Computed values

crystal & symmetry & theory & reflectance at a wavelength of 450 nm [%] & reflectance at a wavelength of 550 nm [%] & reflectance at a wavelength of 633 nm [%] & reflectance at a wavelength of 650 nm [%] \\
\hline
Ca3Cu2Zn3 & No. 63 & r2SCAN meta-GGA & 64 & 70 & 70 & 70 \\
MnCu2Zn & No. 225 & r2SCAN meta-GGA & 33 & 62 & 80 & 82 \\